First-principles data

## monoclinic hafnia, complex of a substitutional Lu impurity at the Hf site and a substitutional Sr impurity at the Hf site
HSE06 hybrid DFT results
remark: the host may rearrange around Lu_Hf–Sr_Hf(-1); the host may rearrange around Sr_Hf(0)
pair binding energy (energy released on pairing) for Lu_Hf′ + Sr_Hf× → (Lu_Hf–Sr_Hf)′: 0.57 eV